First-principles data

α-alumina (R-3c, No. 167), carbon-on-aluminum substitution complexed with interstitial hydrogen, charge +1, spin 1/2, about C1 symmetry, nucleus: Al with 6 O at 1.82 to 2.22 Å, 3.23 Å from the atom with the most spin by HSE06 (remark: this charge is never the stable one) => ²⁷Al quadrupolar coupling constant 5.54 MHz, η 0.78, integrated spin magnetization in the atom's Voronoi volume 0.006 electrons, spin-up minus spin-down s occupation in the atom's PAW sphere 0.001 electrons, p-orbital spin population in the atom's PAW sphere 0.002 electrons, Nd↑ − Nd↓ in the atom's PAW sphere 0.001 electrons
SiHF2 adsorbed on Si-terminated MnP-type RhSi(011) (axes b < a < c) by r2SCAN+rVV10//rev-vdW-DF2 (remark: the same calculation in rev-vdW-DF2 missed its lab check) => ΔE_form with HF, SiH4 and H2 gases as the energy reference -3.94 eV
wurtzite AlN co-doped with Be on 4.17% of cation sites and O on 4.17% of anion sites, zero external stress, single Al46Be2N46O2 SQS cell, lowest-lying free (unconstrained) switching path found, 48-f.u. cell by PBEsol (remark: not checked against measurements) => ΔEsw (switching barrier) 89.4 meV per formula unit
dissociative (e,2e) ionization of gas-phase CoBr(CO)3 to CO⁺ and neutral CoBr(CO)2 by ωB97M-V//ωB97X-D3(BJ) (remark: not checked against measurements; a ground state's spin is unsure) => minimum energy thermochemically required for the reaction at 0 K 15.04 eV
amorphous InGaZnO4 with 6.9 OH/nm², reaction O-W(NtBu)2(NMe2)* + H2O → O-W(NtBu)2(OH)* + HNMe2 (co-reactant's ligand exchange; following O-H* + W(NtBu)2(NMe2)2 → O-W(NtBu)2(NMe2)* + HNMe2; the grafted W is bonded to one O and one OH of the surface), surface cell area 1.16 nm² by r2SCAN+rVV10 (remark: one patch of a glass that a learned potential made) => R(H-N) in the transition-state geometry, new bond 1.43 Å, R(W-O) in the transition-state geometry, new bond 2.28 Å, transition-state interatomic distance of the O–H bond broken in the reaction 1.10 Å, transition-state interatomic distance of the W–N bond broken in the reaction 2.17 Å, minimum possible magnitude of the imaginary frequency at the saddle point 430 cm^-1
SiF2CH3 on the (110) surface of molybdenum by optB88-vdW//rev-vdW-DF2 (remark: the same calculation in rev-vdW-DF2 missed its lab check) => formation energy ΔEf with respect to gaseous CH4, SiH4, HF and H2 -3.70 eV
wurtzite-phase GaN(0001) film with top and bottom MoSi2(110) electrodes shorted together, 8 cation planes thick, tetragonal MoSi2 strained to fit the film, single domain, at the interface that the polarization points toward by r2SCAN+rVV10 (remark: not checked against measurements; the electrode is strained by up to 5.8%; an electrode reconstructed; an interface reacted; the film reconstructed here) => number of contacts from film N to electrode Si, normalized by interface area 2.5 per nm², shortest distance from a film nitrogen atom to an electrode silicon atom 1.77 Å, avg. contact length, film N to electrode Si 1.78 Å, number of contacts from film Ga to electrode Si, normalized by interface area 5.1 per nm², shortest distance from a film gallium atom to an electrode silicon atom 2.51 Å, avg. contact length, film Ga to electrode Si 2.58 Å
homogeneous gas-phase silylation step Si(OCH3)4 + Si2H6 → CH3OSi(OCH3)(SiH3)OCH3 + SiH3OCH3 by PW6B95-D3(BJ)//ωB97X-D3(BJ) (remark: not checked against measurements) => enthalpy barrier at 298 K with respect to the free reactants on the singlet potential energy surface 164.3 kJ/mol
adsorbate-free monoclinic HfO2(-111) surface, ordered monolayer of the carboxylic acid C9H18O2 (R-COOH → RCOO* + H*, R = octyl, H* on a surface anion), 4.58 molecules per square nanometre, with 2 in the computational cell by rev-vdW-DF2 => number of gauche defects in the tails 0 per cell, ⟨N_bonds⟩ (molecule–surface) 1.5 per molecule, mean O_ads–Hf_surf bond length 2.18 Å
wurtzite gallium nitride, oxygen-on-nitrogen substitution complexed with a phosphorus-on-nitrogen substitution, net charge +1 e by r²SCAN (remark: such values missed their lab check, which had only other elements) => ΔEB(Ga 2p) w.r.t. perfect bulk (initial-state approx., 1 atom, 1.4 Å from defect center) 0.92 eV, ΔEB(Ga 2p) w.r.t. perfect bulk (initial-state approx., 1 atom, 2.4 Å from defect center) 0.51 eV, initial-state EB(defective) − EB(pristine) for Ga 2p, averaged over 2 atoms 2.5 Å from the defect center 0.86 eV, initial-state EB(defective) − EB(pristine) for Ga 2p, averaged over 2 atoms 3.4 Å from the defect center 0.41 eV, ΔEB(Ga 2p) w.r.t. perfect bulk (initial-state approx., 1 atom, 3.5 Å from defect center) 0.77 eV
aqueous Si-N scission with OH⁻ as the etching species (Si(OH)3-NHCH3 cluster for SiCN), 3 additional explicit H₂O, etchant at 1 mol L⁻¹, alternative pathway (associative) rather than the lowest found by DLPNO-CCSD(T)/CBS//B3LYP-D4 plus ωB97M-V/SMD solvation (remark: this method missed its lab check; ωB97M-V's Si-N barriers are far below those from measured etch rates) => Gibbs free energy barrier at 25 °C (largest rise from the reactants or any preceding minimum) 56.9 kJ/mol
oxygen–hafnium neutral-atom pair in isolation, lowest state found, E(AB) − E(A) − E(B) by scalar-relativistic ωB97M-V (remark: not checked against measurements) => interaction potential at an internuclear distance of 0.5 Å 844.6 eV, interaction potential at an internuclear distance of 0.6 Å 460.5 eV, interaction potential at an internuclear distance of 0.7 Å 254.7 eV
Ir substituting for Ta in amorphous Ru50Ta50, mean of the per-site values by r²SCAN (remark: not checked against measurements; a learned potential made the glass; only 2 sites gave a value) => substitution energy relative to bulk Ir and bulk Ta -0.22 eV
EtSH adsorbed on β-Si3N4(0001) with 6.0 F and 6.0 NH per nm², molecularly adsorbed at 0.67 per nm² by r2SCAN+rVV10 => shortest N-H···S hydrogen bond length, from surface H to acceptor S 2.66 Å
reaction H3PO4 + InCl2(AsH2)(H2O) → P(O)(OH)2(OInCl2(H2O)) + AsH3 in aqueous solution, 1 M undissociated species in pure water, implicit solvent only by ωB97M-V/C-PCM//B3LYP-D4 (remark: checked against only a few measurements) => ΔG_rxn at 25 °C 9.7 kJ/mol
organosilicate glass (SiCOH) with CH2 as a quarter of its bridges (modelled as Si32C16O48H32), one HF molecule, at one cell's lowest site, centred 2.26 Å from the nearest atom of the undisturbed glass, closest contact H to O 1.65 Å by r2SCAN+rVV10 (remark: not checked against measurements; the glass is a bond-switching model) => solution energy E_sol (gas-phase reference, negative = bound) -0.58 eV, change in zero-point energy on dissolution 0.07 eV
SiHI* dissociation to SiH* and I* on NiSi(010) with mixed Ni/Si termination (indexed with b < a < c) by optB88-vdW//rev-vdW-DF2 (remark: the same calculation in rev-vdW-DF2 missed its lab check) => intrinsic activation energy of the surface step, from the adsorbed reactant 0.18 eV
reaction of Rh(CH3CH(CH2)CH3)(CO)2* with H* to form Rh(CO)2* and CH3CH(CH3)CH3* on Al/Rh-terminated RhAl(110) by RPBE//rev-vdW-DF2 (remark: this method puts whole depositions too far uphill) => ΔrE for separately adsorbed species -0.99 eV
interstitial O near the interface of amorphous Al2O3 on bixbyite In2O3(001), 1.9 Å into the amorphous Al2O3 from interface 2, bonded to 2 Al + 1 In at charge +2, bonded to 4 Al at charge -2 by HISS (remark: one site in one model; the glass itself may hold the carrier; the defect moves or rebonds away from this site; its depth differs with its charge; a lower state of another sort isn't counted; the same calculation in HSE06 missed its lab check) => ε(+2/+1) − E_VBM of bixbyite In2O3 0.87 eV
wurtzite aluminum nitride (P6_3mc, No. 186), tungsten-on-aluminum substitution, minimum-energy configuration at every charge state by HSE06 (remark: not checked against measurements) => E_f(strained) − E_f(unstrained) for q = +3 at EF = E_VBM, hydrostatic ΔV/V0 = -1.5% 141 meV, E_f(strained) − E_f(unstrained) for q = +3 at EF = E_VBM, hydrostatic ΔV/V0 = +1.5% -137 meV, change in defect formation energy at -2% biaxial strain in the (001) plane for charge state +3, with the Fermi level at the VBM -152 meV, change in defect formation energy at +2% biaxial strain in the (001) plane for charge state +3, with the Fermi level at the VBM 147 meV, ΔE_form (-1% strain, uniaxial stress ∥ [100], q = +3, EF at VBM, most stable orientation) -40 meV, ΔE_form (+1% strain, uniaxial stress ∥ [100], q = +3, EF at VBM, most stable orientation) 33 meV
the gas-phase abstraction WOCl4 + CH3 → WOCl3 + CH3Cl by ωB97M-V//ωB97X-D3(BJ) (remark: this method missed its lab check on transition metals' reaction enthalpies; strong spin-orbit coupling is left out) => enthalpy change of the reaction at 298 K -84.8 kJ/mol, Gibbs free energy of reaction at 100 °C and 1 bar -97.7 kJ/mol, Gibbs free energy of reaction at 200 °C and 1 bar -100.3 kJ/mol, Gibbs free energy of reaction at 300 °C and 1 bar -102.6 kJ/mol, Gibbs free energy of reaction at 400 °C and 1 bar -104.6 kJ/mol
monoclinic zirconia, copper-on-zirconium substitution, charge +2, spin 3/2, about C1 symmetry, nucleus: Cu with 4 O at 1.80 to 1.84 Å, part of the defect, 1.84 Å from the atom with the most spin by HSE06 (remark: not checked against measurements; a lower, rearranged state exists; the ground state is unsure) => ⁶³Cu quadrupole coupling constant CQ 96.0 MHz, η 0.20
gas-phase WOF4···Zn(C2H5)2 adduct formed prior to ligand exchange to WO(C2H5)F3 and Zn(C2H5)F, calculated as a singlet by ωB97X-D3(BJ) => Zn-F internuclear distance for the bond formed in going from reactants to products 2.44 Å, MBO(Zn–F) for the bond formed during the reaction 0.07
gas-phase dissociative electron attachment e⁻ + RhCp(chd) → Rh(chd) + Cp⁻, chd: 1,3-cyclohexadiene by PBE0-D3(BJ)//ωB97X-D3(BJ) (remark: not checked against measurements) => minimum energy thermochemically required for the reaction at 0 K 2.73 eV